1. TaAgS2(10-10) [P63/mmc, #194], film thickness 5.7 Å: r2SCAN+D3(BJ)-ATM vacuum work function 4.40 eV
2. Ir2Cu3(10-11) [R-3m, #166], film thickness 6.9 Å: HSE06 vacuum work function 4.83 eV
3. TaWSe4 [Pmma, #51], two-dimensional crystal, 1L nanosheet: r2SCAN vacuum work function 5.45 eV
4. SrCaPtAu(110) [F-43m, #216], film thickness 10.2 Å: PBEsol vacuum work function 2.52 eV
5. ScNi2Al2 [P4/nmm], (100) surface, 7.6 Å film: r2SCAN+rVV10 vacuum work function 4.28 eV
6. PdAu3Cu2In3 [P-62m], (10-10) surface, 6.6 Å film: r2SCAN vacuum work function 4.70 eV
7. MgSc4AgZn2(11-20) [R-3m, #166], film thickness 11.9 Å: PBEsol vacuum work function 3.86 eV
8. Y3PtIn3Sn2(10-10) [P-62m, #189], film thickness 19.5 Å: optPBE-vdW vacuum work function 3.58 eV
9. Ru4Pt3(110) [I4/mmm, #139], film thickness 3.8 Å: PBEsol vacuum work function 5.45 eV
10. Mn2IrN(11-20) [P-6m2, #187], film thickness 9.2 Å: PBEsol (remark: doubtful) vacuum work function 4.50 eV
11. In3Se2(10-11) [R-3m, #166], film thickness 7.0 Å: PBEsol vacuum work function 4.44 eV
12. IrNiSe4 [C2/m, #12], two-dimensional crystal, 2-layer: r2SCAN+D3(BJ) vacuum work function 5.51 eV
13. CoAu2Zn5 [I4/mmm], (100) surface, 5.9 Å film: r2SCAN+rVV10 vacuum work function 4.65 eV
14. Sc4Pd2AgIn(10-10) [R-3m, #166], film thickness 5.5 Å: r2SCAN vacuum work function 3.50 eV
15. Rb3Na2AuSb2(10-10) [R-3m, #166], film thickness 8.3 Å: HISS vacuum work function 2.64 eV
16. Y2HfRh2(100) [P4/mbm, #127], film thickness 13.9 Å: PBEsol vacuum work function 3.35 eV